First-principles data

According to HSE06-D3(BJ)//r2SCAN+rVV10, the reaction SiH2Cl2(g) → SiHCl2* + H* (dissociative adsorption; SiHCl2 goes to the Ge atom and H to the Ga atom) at the two atoms of one dimer (bare Ge and bare Ga) on clean Ge(001)-2×1 (2.56 nm² cell) (remark: not checked against measurements) has an adsorption energy of the reactant before it reacts (negative values mean binding) of -0.77 eV and a ΔE_rxn from the separated reactants to the product of -1.29 eV.

According to LAK on r2SCAN geometries, a Ga atom (bonded to 4 O; 3.56 Å from the defect) at an O vacancy (charge +2; the missing O was bonded to 2 In, 1 Ga and 1 Zn; nearest metals Zn at 2.2 Å, In at 2.3 Å, In at 2.3 Å, Ga at 2.9 Å and Ga at 3.2 Å) in amorphous In-Ga-Zn oxide (In:Ga:Zn = 1:3:2) (remark: such values missed their lab check; a learned potential made the glass; the sign means little, as η is near 1) has a gallium-71 quadrupolar coupling C_Q of -17.6 MHz.

At the r2SCAN on HSE06 geometries level, a defect pair of Be at the Al position and Y at the Al position in 2H-AlN (charge 0, spin 1/2, about C1 symmetry, nucleus: N with 1 Be at 1.79 Å and 3 Al at 1.88 to 1.89 Å, 2.61 Å from the atom with the most spin) (remark: in a test radical the isotropic part was over 25% off the all-electron value) shows an isotropic hyperfine parameter A_iso of ¹⁴N of 20.4 MHz and a ¹⁴N anisotropic hyperfine constant b (A∥ = a + 2b) of 8.67 MHz.

At the rev-vdW-DF2 level, Al(CH3)3 adsorbed on Ru(10-15) precovered with 1.8 acac per nm² (1.69 nm² cell, acac: acetylacetonate) (remark: this method missed its lab check on clean surfaces; an adsorbed state may be short-lived; it may split as it lands; the clean surface's cell may differ in width) shows a change in adsorbate binding energy from the clean surface (positive = weakened, negative = strengthened) of -0.01 eV.

At the r2SCAN with a full core hole level, an O atom (neighbours In at 2.02 Å (which has 6 O), In at 2.07 Å (5 O), In at 2.14 Å (6 O)) in non-crystalline In-Ga oxide of metal composition In:Ga = 2:1 (defect-free, melt-quenched sample 2, broadened by 1 eV, energy scale aligned to the experimental peak of ZnO) (remark: not checked against measurements; a learned potential made the glass) shows an O K-edge absorption cross section at the 1st of 3 peaks of 1.26 Mb, a X-ray absorption cross-section σ at the 2nd of 3 O K-edge peaks of 0.70 Mb and an O K-edge NEXAFS cross section at the 3rd of 3 maxima of 0.63 Mb.

At the r2SCAN ΔSCF on r2SCAN+rVV10 geometries level, a surface Ga atom (bonded to 3 N, and to O of the adsorbate; 0.1 Å below the adsorbate-free surface's top heavy atom) beside intact adsorbed Mo(CO)6 on GaN(10-10) (clean surface) (coverage = 1.01/nm2) (remark: its lab check passed, but had no case like this) shows a Ga 2p3/2 BE shift from the substrate signal of 0.43 eV, a Ga 2p3/2 BE shift from the substrate line (initial-state part only) of 0.25 eV and a Ga 2p3/2 final-state shift vs. the substrate line of 0.18 eV.

According to r2SCAN, Fe at the Mo(110)/β-Si3N4(0001) coincidence interface (most favorable segregation site, 1 solute per 1.05 nm², supercell with 15:2 surface cells, rotation angle 19.5°, in-plane strains in Si3N4 of 3.6% and 1.5%) (remark: an idealized interface, with no sites tried inside the Si3N4) has a closest Fe-Si separation at the solute atom of 2.35 Å, a closest Fe-Mo separation at the solute atom of 2.51 Å, a closest Fe-N separation at the solute atom of 3.18 Å, an atoms-in-molecules (AIM) charge of the Fe solute atom of -0.23 e, a Hirshfeld magnetic moment of the Fe solute of 2.28 μB and a V_Vor(Fe solute) of 14.8 Å^3.

According to r2SCAN on r2SCAN+rVV10 geometries, a surface F atom (bonded to 3 Zn; 1.8 Å below the adsorbate-free surface's top heavy atom) beside reacted ClF3 (split into ClF2 (on O and Zn) and F (on Zn)) on fluorinated wurtzite ZnO(10-10) slab, 11.9 F per nm² (coverage = 0.75/nm2) (remark: the surface is metastable, as it has a lower form; other products may be lower) has a Bader atomic charge q(F) in the electronic ground state of -0.77 e and a Bader atomic charge q(F) in the core-hole final state, hole charge counted of -0.05 e.

At the optB88-vdW//rev-vdW-DF2 level, CH3CH(CH3)OH adsorbed on Rh(111) precovered with 1.9 (Cp) per nm² (1.57 nm² cell) (remark: the same calculation in rev-vdW-DF2 missed its lab check on clean surfaces) shows a binding energy to the surface (negative if bound) of -0.80 eV.

According to r2SCAN+rVV10, a 3-atom Ta cluster on bare β-Si3N4(0001) (unreacted with the surface) (remark: this method missed its lab check; rests on an intact structure that is metastable against reacting with the surface; the surface is metastable, as it has a lower form) has an energy of the heaped or upright form relative to the flat-lying form of 4.16 eV.

At the harmonic transition-state theory on optB88-vdW//rev-vdW-DF2 level, the reaction SiCH3* → CH3* + Si* on Ni/Si-terminated NiSi(010) (axes b < a < c) (remark: the same calculation in rev-vdW-DF2 missed its lab check on barriers) shows a log10 k_fwd (s⁻¹) at 200 °C of 2.6, a log10 k_fwd (s⁻¹) at 300 °C of 4.3, a log10 k_fwd (s⁻¹) at 400 °C of 5.4 and a log10 of the reverse reaction rate per site in s⁻¹ at unit coverages and 300 °C of 5.3.

At the ωB97M-V/SMD//B3LYP-D4 level, Si–Si bond cleavage in the SiGe cluster model SiF3-Si(SiH3)2GeH3 by HF2⁻ in aqueous solution (1 M etchant, 3 more waters treated explicitly, associative channel) (remark: this method missed its lab check; the change with temperature is unreliable) shows a Gibbs free energy barrier at 80 °C (largest rise from the reactants or any preceding minimum) of 31.8 kJ/mol and a log10 of the reaction rate per bond in 1/s from the Eyring equation at 80 °C with 1 M etchant of 8.2.